DFT results

Task: estimate the DFT (PBEsol) result for the (0001) surface of Mn2Ga2Si [P-3m1] (5.0 Å film).
Answer: work function φ 4.6 eV